Computed values

HSE06 predicts that Ba4Ag2O7 [P21/c] (temperature: 300) has a c-axis κl at T = 300 K obtained by solving the BTE at the HSE06 level of 1.33 W/m-K. Boltzmann equation in r²SCAN+U predicts that magnesiochromite (Cr2MgO4) (remark: without scattering by spins) has a lattice thermal conductivity anisotropy κ_max/κ_min at 300 K (r2SCAN+U, BTE) of 1.00, a r2SCAN+U BTE phonon thermal conductivity κph in the direction of poorest heat conduction at 300 K of 58.84 W/m-K and a r2SCAN+U direction-averaged lattice thermal conductivity κL at 300 K of 58.8 W/m-K. r²SCAN+U gives tetragonal MnNdO4 [I41/amd, tetragonal] a bulk modulus B of 125 GPa. phonons alone in r²SCAN, at 300 K predicts that Cs2AgCd [R3m] (remark: relaxed again to a c axis 8% longer than its try's) has a conduction-electron mean free path at 300 K calculated with r2SCAN plus any correction for spin-orbit interaction of 10.4 nm and a resistivity due to phonon scattering at 300 K, calculated with the r2SCAN functional and any correction for spin-orbit interaction of 30.56 uOhm cm.